{"compound": "CsRbZrTe3", "space_group": "#14", "method": "r2SCAN meta-GGA", "volume [Å³ per atom]": 44.5}
{"compound": "Mg2Au", "space_group": "#129", "method": "r2SCAN meta-GGA", "width of the hyperbolic range of photon energy [eV]": 0.00, "chroma C*": 2, "lightness L*": 91, "redness a*": 2, "yellowness b*": 0.0, "least plasma energy over polarisations [eV]": 7.10}
{"compound": "Mg13GeO12", "space_group": "R-3m", "method": "r2SCAN, from the optical spectrum", "plasma energy of the free electrons [eV]": 3.25}
{"compound": "CrSi2O5", "space_group": "#62", "method": "r2SCAN meta-GGA", "magnetic moment [μB per atom]": 0.00}